Calculated properties

shorted metal-ferroelectric-metal structure of Pca2_1 ZrO2(001) with Mo(110) as top and bottom electrodes, 8 cation planes thick, bcc Mo strained to fit the film, abrupt single-domain model, polarization counted from cubic fluorite, with 1 O added for each outermost cation at its top interface, at the top electrode; LDA on r2SCAN+rVV10 geometries (remark: the same calculation in r2SCAN+rVV10 missed its lab check; includes any change in the interface's bonding); n-type Schottky barrier for P away from the electrode relative to P toward it 0.19 eV